Q: What does r2SCAN+rVV10 give for strontium calcium phosphide (Sr2CaP4) [#43] (at 300 K)?
A: The frequency below which heat is carried in 100 nm grains (50%) is 53 cm-1 and the frequency below which heat is carried in 100 nm grains (90%) is 119 cm-1.

Task: estimate the DFT-r2SCAN result for chalcopyrite CuFeS2 (at 300 K).
Answer: frequency below which heat is carried in 100 nm grains (50%) 54 cm-1 and frequency below which heat is carried in 100 nm grains (90%) 120 cm-1

Task: estimate the DFT-r2SCAN result for SrCaZnAsP [#36] (at 600 K).
Answer: frequency below which heat is carried in 100 nm grains (50%) 55 cm-1 and frequency below which heat is carried in 100 nm grains (90%) 172 cm-1

Q: What does DFT-r2SCAN give for B1 NaF (at 300 K)?
A: The frequency below which heat is carried in 100 nm grains (50%) is 163 cm-1 and the frequency below which heat is carried in 100 nm grains (90%) is 248 cm-1.